Simulation summary

compound; symmetry; system; functional; remark; result; experiment
In3AlSb3As; #47; -; PBE; -; distance from aluminum to the furthest atom in its first coordination sphere 2.941 Å; -
Ru11Pt; #25; -0.75% axial strain in the [100] direction; PET-OMat-S (machine-learned potential); -; volume 13.8 A^3/atom; -
Sc3Ga2N5; C2/m; -; PET-OMAD-S (machine-learned potential); -; "Voigt–Reuss–Hill shear modulus 128.7 GPa; Young's modulus (Voigt–Reuss–Hill average) 320.4 GPa"; -
BAlN2; #115; -; PBEsol; -; "lowest zone-center optical phonon frequency (negative if imaginary) 423.5 cm-1; mean electronic dielectric constant ε∞ 4.859; long-wavelength index of refraction (isotropic average) 2.204; extraordinary minus ordinary refractive index 0.004"; -
Ge3Si; #164; -; PBE0; -; calculated Eg^dir 1.470 eV; -
Si; C2/m; +1.6% biaxial strain in the (001) plane; PBEsol; without LO-TO splitting; highest Γ-point phonon frequency 524 cm-1; unstrained Si (Fd-3m): highest zone-centre phonon = 520 cm⁻¹ (Raman scattering)
TiWCN; #160; -; r2SCAN; -; "ρ 10.60 g/cm3; average nearest-neighbor distance 2.129 Å; a 3.046 Å; lattice constant c 15.07 Å; average distance from the W site to its 6 nearest neighbors 2.175 Å"; -
Bi2S3; -; freestanding sheet, biaxially strained in plane by -2%; PBEsol; -; VBM depth below vacuum 6.29 eV; -
Li2TaNbO6; P4/m; -; PBE; -; effective mass of electrons 0.46 m0; -
Cd8S7Se; #156; +1.5% axial strain in the [1-100] direction; GLLB-SC; -; calculated Eg^dir 1.847 eV; -
InGa3O6; R-3; R-3 order with 12% unlike pairs; MACE-MPA-0 (machine-learned potential); -; ΔE vs. R3 order 2.782 meV/atom; -
ZrPtSe2Te2; -; freestanding sheet; r2SCAN; -; formation enthalpy -0.82 eV per atom; -
Al8P3As5; #160; -; PBEsol; -; effective mass of electrons 0.32 m0; -
YNi4As2; #136; -; PBE; -; "a 7.237 Å; lattice constant c 3.779 Å"; -
cubic perovskite BaMoO3; -; pressure: 4 GPa; PET-MAD-S 1.6 (machine-learned potential); without LO-TO splitting; highest Γ-point phonon frequency 551 cm-1; -
GeS; -; sheet, -0.5% biaxial strain in its plane; PBEsol+D3(BJ); doubtful: it relaxed to a cell whose proportions differ from the given one's by over 8%; calculated Eg^dir 1.616 eV; -
zinc-blende HfC; #216; +2.4% axial strain in the [111] direction; PW91; without LO-TO splitting; highest Γ-point phonon frequency 538 cm-1; -
Ca2Fe5B4; Fmmm; -; PBE; -; largest local magnetic moment (spin contribution) 1.770 μB; -
312 MAX phase Ti3C2Ge; -; pressure: 1.5 GPa; PBE; -; density of states N(E) averaged over approximately EF ± 0.4 eV 0.310 states/eV per atom; -
Co2OTe; #156; -; PBEsol; -; formation enthalpy -0.29 eV per atom; -
LiBiTiSnO6; #146; +1.5% axial strain in the [11-20] direction; HSEsol; -; calculated E_gap 3.50 eV; -
AuNiS2; #166; -; LDA; -; density of states N(E) averaged over approximately EF ± 0.4 eV 0.546 states/eV per atom; -
HfZr3Se8; C2/c; -; PBEsol; -; volume 23.1 A^3/atom; -
HfZrO4; #123; -; r2SCAN; -; volume 10.8 A^3/atom; -